orthorhombic HfO2 (Pca21), (Ti_{Hf} + Mg_{Hf}) complex, charge -1, spin 1/2, about C1 symmetry, nucleus: O with 2 Hf at 2.00 to 2.08 Å and 1 Mg at 2.14 Å, 2.66 Å from the atom with the most spin by hybrid DFT (HSE06) (remark: this charge is never the stable one; the electron may be partly the host's own) => principal ¹⁷O hyperfine value (smallest in size) 0.05 MHz, principal ¹⁷O hyperfine value (middle in size) -0.16 MHz, principal ¹⁷O hyperfine value (largest in size) -21.1 MHz, core-polarization part of the isotropic ¹⁷O hyperfine coupling 5.67 MHz